Within DFT-r2SCAN, a S dopant on an O site in m-hafnium oxide (on the O site with 3 Hf neighbours at a mean 2.08 Å, net spin 1 μB at charge +5 and 0 μB at charge +4) (remark: it has rearranged away from the named sites; one charge is never the lowest (negative U); the same atoms are lower as another defect; an unsure charge correction; one charge would lose its carrier to a band; the host also self-traps holes; such energies were too low in their lab check) is found to have an E<sub>abs</sub> for hole photoemission to the valence band from q = +5 (vertical) of 0.88 eV.